{"formula": "AlInB8P6Sb4", "sg": "#6", "xc": "HSE06 hybrid DFT", "cell volume per atom [A^3/atom]": 16.2}
{"formula": "Ca2Fe2Pb2C", "sg": "#12", "case": "-3% equibiaxial strain in (001)", "xc": "r2SCAN meta-GGA", "maximum distance from C to its first-shell neighbors [angstrom]": 1.744, "strain perpendicular to the (001) plane [%]": 3.133}
{"formula": "PbN3Br", "sg": "#11", "xc": "HSE06 hybrid DFT", "cell volume per atom [A^3/atom]": 18.7}
{"formula": "VCd3", "sg": "Pm-3m", "case": "on the lattice of NbCd3", "xc": "r2SCAN meta-GGA", "calculated band gap [eV]": 0.00}
{"formula": "RbClF6", "sg": "#166", "xc": "GGA-PBEsol", "stiffness matrix element C33 [GPa]": 28.49, "stiffness matrix element C44 [GPa]": 5.26, "Poisson's ratio (Voigt–Reuss–Hill average)": 0.306, "speed of sound (longitudinal, polycrystalline) [km s⁻¹]": 2.756, "transverse wave speed cT in a polycrystalline solid [km s⁻¹]": 1.458, "Debye temperature from elastic wave velocities [K]": 191.7}
{"formula": "Rb2CaMgSb2", "sg": "P-4m2", "case": "-0.5% uniaxial strain along [001]", "xc": "GGA-PBEsol", "E_strain [meV atom⁻¹]": 0.080, "σ (uniaxial, tension positive) [GPa]": -0.128}
{"formula": "Ti5Ni3Pd3Al", "sg": "Imm2", "case": "at 6 GPa", "xc": "r2SCAN meta-GGA", "N(E) within ~0.4 eV of EF [states/eV per atom]": 1.007}
{"formula": "Ag2CdGeTe3Se", "sg": "Cm", "xc": "HLE17", "remark": "doubtful: the gap is so narrow that the bands may be inverted", "effective mass of electrons [m_0]": 0.08}